Within EAM (force field), trigonal AgCu (P-3m1) is found to have an arithmetic mean of the Voigt and Reuss shear moduli of 31.95 GPa, an E_VRH of 87.54 GPa, an elastic stiffness constant C11 of 154.4 GPa, an elastic stiffness constant C12 of 99.97 GPa, an elastic stiffness constant C13 of 78.98 GPa and an elastic stiffness constant C33 of 184.8 GPa. tetragonal VGeAs (I4mm) was studied in PET-OMat-S (machine-learned potential), where its arithmetic mean of the Voigt and Reuss shear moduli equals 99.03 GPa, its E_VRH equals 233.3 GPa, its elastic stiffness constant C11 equals 226.1 GPa, its elastic stiffness constant C12 equals 76.19 GPa, its elastic stiffness constant C13 equals 56.82 GPa and its elastic stiffness constant C33 equals 255.0 GPa. Within MACE-MPA-0 (machine-learned potential), rhombohedral YLiSSe (R3m) is found to have an arithmetic mean of the Voigt and Reuss shear moduli of 21.74 GPa, an E_VRH of 55.62 GPa, an elastic stiffness constant C11 of 95.08 GPa, an elastic stiffness constant C12 of 29.69 GPa, an elastic stiffness constant C13 of 19.20 GPa and an elastic stiffness constant C33 of 62.51 GPa. Mg2Hg4Se5Te (P3m1) was studied in PET-OMat-S (machine-learned potential), where its arithmetic mean of the Voigt and Reuss shear moduli equals 13.95 GPa, its E_VRH equals 37.48 GPa, its elastic stiffness constant C11 equals 60.18 GPa, its elastic stiffness constant C12 equals 33.29 GPa, its elastic stiffness constant C13 equals 26.92 GPa and its elastic stiffness constant C33 equals 63.55 GPa. Within MACE-MPA-0 (machine-learned potential), tetragonal InAu2Mg3 (P4/mmm) is found to have an arithmetic mean of the Voigt and Reuss shear moduli of 20.65 GPa, an E_VRH of 54.98 GPa, an elastic stiffness constant C11 of 73.92 GPa, an elastic stiffness constant C12 of 47.91 GPa, an elastic stiffness constant C13 of 46.41 GPa and an elastic stiffness constant C33 of 62.29 GPa. orthorhombic CuLaO2 (Pmma) was studied in MACE-MPA-0 (machine-learned potential), where its arithmetic mean of the Voigt and Reuss shear moduli equals 21.77 GPa, its E_VRH equals 58.37 GPa, its ν_VRH equals 0.340, its longitudinal sound speed in the polycrystalline material equals 3.901 km s⁻¹, its transverse elastic wave velocity in the polycrystal equals 1.920 km s⁻¹ and its Debye temperature (elastic) equals 252.2 K. Within PET-MAD-S 1.6+D3(BJ) (machine-learned potential), NaLi2AlF6 (R-3) is found to have an arithmetic mean of the Voigt and Reuss shear moduli of 39.74 GPa, an E_VRH of 99.90 GPa, an elastic stiffness constant C11 of 117.2 GPa, an elastic stiffness constant C12 of 40.46 GPa, an elastic stiffness constant C13 of 40.45 GPa and an elastic stiffness constant C33 of 141.6 GPa. rhombohedral KFrCl2 (R-3m) was studied in PBEsol, where its arithmetic mean of the Voigt and Reuss shear moduli equals 7.59 GPa, its E_VRH equals 19.60 GPa, its elastic stiffness constant C11 equals 23.95 GPa, its elastic stiffness constant C12 equals 8.89 GPa and its elastic stiffness constant C13 equals 12.76 GPa. LiPbCl3 (Pm) was studied in SevenNet-0 (machine-learned potential), where its arithmetic mean of the Voigt and Reuss shear moduli equals 4.77 GPa, its E_VRH equals 12.60 GPa, its ν_VRH equals 0.320, its longitudinal sound speed in the polycrystalline material equals 2.304 km s⁻¹, its transverse elastic wave velocity in the polycrystal equals 1.186 km s⁻¹ and its Debye temperature (elastic) equals 125.4 K. Within LDA, Mg2SrWO6 (C2/m) is found to have an arithmetic mean of the Voigt and Reuss shear moduli of 54.06 GPa, an E_VRH of 142.9 GPa, a ν_VRH of 0.322, a longitudinal sound speed in the polycrystalline material of 6.217 km s⁻¹ and a transverse elastic wave velocity in the polycrystal of 3.189 km s⁻¹. Within PET-OMAD-S (machine-learned potential), orthorhombic HfCuInSe3 (Cmcm) is found to have an arithmetic mean of the Voigt and Reuss shear moduli of 22.44 GPa, an E_VRH of 56.95 GPa, a ν_VRH of 0.269, a longitudinal sound speed in the polycrystalline material of 3.084 km s⁻¹, a transverse elastic wave velocity in the polycrystal of 1.733 km s⁻¹ and a Debye temperature (elastic) of 204.9 K. trigonal Sr2BaTe3 (P-3m1) was studied in PET-OMAD-S (machine-learned potential), where its arithmetic mean of the Voigt and Reuss shear moduli equals 18.65 GPa, its E_VRH equals 47.00 GPa, its elastic stiffness constant C11 equals 56.69 GPa, its elastic stiffness constant C12 equals 17.84 GPa, its elastic stiffness constant C13 equals 23.97 GPa and its elastic stiffness constant C33 equals 48.44 GPa. Within GFN1-xTB (tight binding), tetragonal AlIn5P6 (P-4m2) is found to have an arithmetic mean of the Voigt and Reuss shear moduli of 26.70 GPa, an E_VRH of 70.97 GPa, an elastic stiffness constant C11 of 110.4 GPa, an elastic stiffness constant C12 of 41.64 GPa, an elastic stiffness constant C13 of 57.25 GPa and an elastic stiffness constant C33 of 88.83 GPa. Within PET-OMAD-S (machine-learned potential), La2SbSe (R-3m) is found to have an arithmetic mean of the Voigt and Reuss shear moduli of 26.57 GPa, an E_VRH of 69.73 GPa, an elastic stiffness constant C11 of 95.18 GPa, an elastic stiffness constant C12 of 40.80 GPa, an elastic stiffness constant C13 of 51.17 GPa and an elastic stiffness constant C33 of 80.81 GPa. Within PET-OMat-S+D3(BJ) (machine-learned potential), triclinic InNaP2Se3S3 (P1) is found to have an arithmetic mean of the Voigt and Reuss shear moduli of 14.57 GPa, an E_VRH of 36.34 GPa and a ν_VRH of 0.247. Within LDA, monoclinic ordered PbSe0.8Te0.2 (C2/m) is found to have an arithmetic mean of the Voigt and Reuss shear moduli of 33.39 GPa, an E_VRH of 83.65 GPa, a ν_VRH of 0.253, a longitudinal sound speed in the polycrystalline material of 3.392 km s⁻¹, a transverse elastic wave velocity in the polycrystal of 1.951 km s⁻¹ and a Debye temperature (elastic) of 212.4 K. PtPd2NiGe2 (P-4m2) was studied in SevenNet-l3i5 (machine-learned potential), where its arithmetic mean of the Voigt and Reuss shear moduli equals 13.22 GPa, its E_VRH equals 38.54 GPa, its elastic stiffness constant C11 equals 172.9 GPa, its elastic stiffness constant C12 equals 135.8 GPa, its elastic stiffness constant C13 equals 128.4 GPa and its elastic stiffness constant C33 equals 247.7 GPa. Within PET-OMat-S (machine-learned potential), tetragonal Fe4La3CaC4 (I4mm) is found to have an arithmetic mean of the Voigt and Reuss shear moduli of 39.10 GPa, an E_VRH of 92.69 GPa, a highest zone-center phonon frequency of the computed cell of 546.6 cm⁻¹, a ΔH_mix relative to CaFeC (P4/nmm) and LaFeC (P4/nmm) of 4.082 meV/atom and a ν_VRH of 0.185. tetragonal Pd6WMg (P4/mmm) was studied in PET-OMAD-S (machine-learned potential), where its arithmetic mean of the Voigt and Reuss shear moduli equals 83.48 GPa, its E_VRH equals 216.9 GPa, its elastic stiffness constant C11 equals 268.4 GPa, its elastic stiffness constant C12 equals 138.8 GPa, its elastic stiffness constant C13 equals 140.1 GPa and its elastic stiffness constant C33 equals 245.4 GPa. rhombohedral GaCdSbSe (R3m) was studied in PBEsol, where its arithmetic mean of the Voigt and Reuss shear moduli equals 23.39 GPa, its E_VRH equals 61.05 GPa, its elastic stiffness constant C11 equals 88.25 GPa, its elastic stiffness constant C12 equals 35.04 GPa, its elastic stiffness constant C13 equals 31.19 GPa and its elastic stiffness constant C33 equals 99.46 GPa. Within PET-OMat-S (machine-learned potential), hexagonal Zn2PtRhTi2 (P-6m2) is found to have an arithmetic mean of the Voigt and Reuss shear moduli of 35.98 GPa, an E_VRH of 100.0 GPa, an elastic stiffness constant C11 of 245.6 GPa, an elastic stiffness constant C12 of 151.2 GPa, an elastic stiffness constant C13 of 88.54 GPa and an elastic stiffness constant C33 of 228.2 GPa. orthorhombic BiCu2In (Pmmn) was studied in SevenNet-0 (machine-learned potential), where its arithmetic mean of the Voigt and Reuss shear moduli equals 14.89 GPa, its E_VRH equals 41.72 GPa, its ν_VRH equals 0.401, its longitudinal sound speed in the polycrystalline material equals 3.152 km s⁻¹, its transverse elastic wave velocity in the polycrystal equals 1.282 km s⁻¹ and its Debye temperature (elastic) equals 157.5 K. Within PET-OMat-S (machine-learned potential), ZrHf2W (P4/mmm) is found to have an arithmetic mean of the Voigt and Reuss shear moduli of 29.09 GPa, an E_VRH of 79.63 GPa, an elastic stiffness constant C11 of 160.6 GPa, an elastic stiffness constant C12 of 85.71 GPa, an elastic stiffness constant C13 of 79.98 GPa and an elastic stiffness constant C33 of 114.0 GPa. Within SevenNet-0+D3(BJ) (machine-learned potential), Na2TeO4 (I-42m) is found to have an arithmetic mean of the Voigt and Reuss shear moduli of 4.77 GPa, an E_VRH of 13.33 GPa, an elastic stiffness constant C11 of 35.97 GPa, an elastic stiffness constant C12 of 20.78 GPa, an elastic stiffness constant C13 of 19.76 GPa and an elastic stiffness constant C33 of 20.02 GPa.